Calculated properties

HSE06@PBE run on B1 RbCl, (001) facet, 13.4 Å thick layer finished: calculated band gap = 6.01 eV; vs expt.: bulk RbCl (rocksalt, Fm-3m): band gap = 8.2 eV (80 K, direct, Γ15(3/2)-Γ1 interband threshold, optical absorption)
PBEsol run on Mg2SeS (P4/mmm) finished: calculated band gap = 1.90 eV